| formula | symmetry | functional | k_film(365 nm) | n (film, λ = 365 nm) |
|---|---|---|---|---|
| SmSbTe | P4/nmm | r²SCAN, with independent particles | 2.10 | 3.00 |
| hexagonal Lu2In | P63/mmc, no. 194 | r²SCAN, with independent particles | 2.18 | 2.40 |
| monoclinic Cu2CdSnTe3Se | Cm, no. 8 | r²SCAN+rVV10 with the gap of HSE06, with independent particles | 1.18 | 3.14 |
| MnNi5 | Cmmm | r²SCAN, with independent particles | 3.21 | 1.86 |
| D03 Fe3Ga | Fm-3m, no. 225 | r²SCAN, with independent particles | 2.81 | 2.17 |
| trigonal RbInW2O8 | P-3m1, no. 164 | r²SCAN with the gap of HSE06, with independent particles | 0.00 | 1.78 |
| orthorhombic BaAu10Pb | Pmmm, no. 47 | r²SCAN, with independent particles | 2.22 | 1.93 |
| MnAl2Si | P21/c | r²SCAN with the gap of HSE06, with independent particles | 2.03 | 4.35 |